Calculated properties

With PET-OMat-S+D3(BJ) (machine-learned potential), we obtain for C32H34N2O2S2 (P-1) (at 1.5 GPa) a lowest ω_opt(Γ) (< 0 if imaginary) of 47.79 1/cm.

With r2SCAN+D3(BJ), we obtain for AgCN (R3m) (-0.5% biaxial strain in the (11-20) plane) (remark: doubtful: it relaxed to a cell whose proportions differ from the given one's by over 8%) a direction-averaged hole mass m_h (harmonic mean) of 1.349 m_e, an elastic strain energy of 0.663 meV/atom and a direction-averaged in-plane stress σ_ip (positive for tension) of -1.167 GPa.

With GAM, we obtain for Co8Li3ZnGe4 (I4/mmm) a theoretical band-gap energy of 0.00 eV.

Calculations on WPd2Ni2 (C2/m) with MACE-MPA-0 (machine-learned potential) yield a volume of 13.6 Å^3/atom.

Calculations on L21 FeCo2Ga (at 6 GPa) with r²SCAN yield an elastic tensor component C12 of 186.3 GPa, an elastic tensor component C44 of 168.5 GPa, a maximum local spin moment of 2.891 Bohr magnetons, a Poisson's ratio (Voigt–Reuss–Hill average) of 0.284, a v_L (polycrystal) of 6.521 km/s and a transverse sound velocity v_t of the polycrystalline aggregate of 3.583 km/s.

With r²SCAN, we obtain for AgAlSe2 (R3m) an average DOS within approximately ±0.2 eV of the Fermi level of 0.087 states/eV per atom.

With MS-PBEl, we obtain for Cs2KTiF6 (Fm-3m) (-1.5% biaxial strain in the (111) plane) a net magnetization of 0.10 μ_B/atom.

With HSE, we obtain for SrSc2TiO6 (P4/mmm) (on the lattice of SrSc2HfO6) a theoretical smallest direct gap of 1.181 eV.

With r²SCAN, we obtain for Ti2CrIr2CuGa2 (P-4m2) (+1.5% uniaxial strain along [100], other dimensions held) an average DOS within approximately ±0.2 eV of the Fermi level of 0.420 states/eV per atom, a spin polarisation near the Fermi level of -24.63 % and a maximum local spin moment of 2.088 Bohr magnetons.

With r²SCAN, we obtain for Ca2N2S (C2/c) a volume of 17.5 Å^3/atom.

Calculations on MnAu4In3 (I4/mmm) with GGA-PBEsol yield a crystal density of 13.28 g/cm3, an average nearest-neighbor distance ⟨d_NN⟩ of 2.843 Å, a unit-cell edge length a of 4.782 Å, a unit-cell edge length c of 12.99 Å and a mean distance between the In site and its first-shell neighbors of 3.057 Å.

Calculations on RbAgBr3 (I4/m) (+1% uniaxial strain along [100]) with GGA-PBEsol yield an average DOS within approximately ±0.2 eV of the Fermi level of 0.232 states/eV per atom, an elastic strain energy of -0.049 meV/atom and an applied uniaxial stress (σ > 0 for tension) of 0.123 GPa.

With LDA, we obtain for VMnCoPt (Pmmm) a spin-orbit-induced magnetic anisotropy energy (positive for an easy axis) of -0.160 meV/atom, a magnetocrystalline anisotropy energy per unit volume (positive values favor an easy axis) of -2.190 MJ/m³, an orbital contribution to the magnetic moment of the most magnetic element of 0.024 Bohr magnetons, a Poisson's ratio (Voigt–Reuss–Hill average) of 0.242, a v_L (polycrystal) of 6.267 km/s and a transverse sound velocity v_t of the polycrystalline aggregate of 3.654 km/s.

With SevenNet-0 (machine-learned potential), we obtain for PdInF6 (P-1) a heat of formation of -1.81 eV per atom.

With r2SCAN+rVV10, we obtain for C14H24N2NiO15P4 (C2/c) (at 0.5 GPa) a lowest ω_opt(Γ) (< 0 if imaginary) of 48.39 1/cm.

With HSE, we obtain for Sc2RuAu (Fm-3m) (on the lattice of Sc2RuPd) a theoretical band-gap energy of 0.00 eV.